1. a-InGaZnO4 obtained at a quenching rate of 270 K ps⁻¹, O atom (bonded to 1 In, 1 Ga and 1 Zn; 2.74 Å from the defect) at an O vacancy holding one H (charge +1; as H on metal; the missing O was bonded to 2 In and 2 Zn; nearest metals In at 1.9 Å, In at 2.4 Å, Zn at 2.8 Å, Zn at 2.8 Å and Zn at 3.0 Å): HSE06 on r2SCAN geometries (remark: such values missed their lab check; a learned potential made the glass) ¹⁷O quadrupole coupling constant (C_Q) 6.33 MHz